DFT results

HSE06@PBE predicts that the (11-20) surface of hexagonal Y2O2S (film 3.8 angstroms in thickness) has an ionization potential of 5.72 eV.

GGA-PBE predicts that the (1 0 0) surface of Fe2Co (space group Fmmm) (film 5.7 angstroms in thickness) has a mean distance to the nearest neighbour of 2.360 Å, a distance between the film's outermost nuclei of 4.186 Å and a shortest distance between two atoms of 2.355 Å.

rev-vdW-DF2 gives an indium-for-zirconium substitution in TiZrS3Se (space group P3m1) (1 in every 4 substituted) a lattice constant a of 3.565 Å, a lattice constant c of 11.62 Å, a mean distance from the doped site to its 6 nearest neighbours of 2.613 Å and a change in volume per atom of -0.118 %.

r²SCAN predicts that a hafnium-for-niobium substitution in double perovskite Ba2ScNbO6 (space group Fm-3m) (1 in every 4 substituted) has a lattice constant a of 8.275 Å, a mean distance from the doped site to its 6 nearest neighbours of 2.069 Å and a change in volume per atom of 1.105 %.